Calculated properties

amorphous InGaZnO4 (a-InGaZnO4), O atom (of a hydroxyl; neighbours In at 2.15 Å (which has 6 O), In at 2.25 Å (6 O), In at 2.51 Å (6 O); H at 0.991 Å; 0.99 Å from the defect) at interstitial H (charge +1; as a hydroxyl; nearest metals In at 2.5 Å, In at 2.7 Å, Ga at 2.7 Å, Ga at 2.9 Å and In at 3.1 Å), broadening = 1 eV, energy calibrated to expt. ZnO peak | LAK with a full core hole on r²SCAN geometries (remark: not checked against measurements; a learned potential made the glass) | peak absorption cross section at the oxygen K edge (1st peak out of 3): 1.15 Mb | peak absorption cross section at the oxygen K edge (2nd peak out of 3): 0.93 Mb | σ_peak (O K-edge XAS, peak 3 of 3): 1.17 Mb
Gd,Ti-codoped m-ZrO2 (P21/c), 6.25% Gd and 3.12% Ti per cation site, compensating V_O on 1.56% of O sites, stress-free, Zr29Gd2TiO63 SQS supercell, one configuration | DFT-r2SCAN (remark: not checked against measurements) | shortest axis of the pseudocubic unit cell: 5.183 Å | bpc (apc ≤ bpc ≤ cpc): 5.234 Å | longest pseudocubic lattice constant: 5.337 Å
intermediate of the gas-phase reaction Hf(N(CH3)2)3Cp + cyclo[OSiH2OSiH2] → Hf(OSiH2OSiH2N(CH3)2)(N(CH3)2)2Cp, singlet, with both the old and the new bonds; second reactant: a molecular model of a siloxane ring of two Si; surface modeled: silica | ωB97M-V//ωB97X-D3(BJ) (remark: not checked against measurements) | H(298 K) − ΣH(free reactants, 298 K): -122.5 kJ mol⁻¹
HfO2(-111) (monoclinic, hydroxylated, 2.3 terminal OH nm⁻² + 2.3 bridging OH nm⁻²), O atom (bonded to C and Hf, and to Hf of the surface; one of 2 alike) of intact adsorbed Hf(OMe)4, adsorption density 0.76 nm⁻² | r²SCAN ΔSCF on r²SCAN+rVV10 geometries (remark: not checked against measurements; a bond of the surface opens) | change in oxygen 1s binding energy from that of oxygen bonded to carbon and hafnium in hafnium(IV) methoxide vapour: -0.39 eV | initial-state part of the O 1s shift (relative to O bonded to C and Hf in gaseous Hf(OMe)4): 0.84 eV | final-state (screening) part of the O 1s shift (relative to O bonded to C and Hf in gaseous Hf(OMe)4): -1.23 eV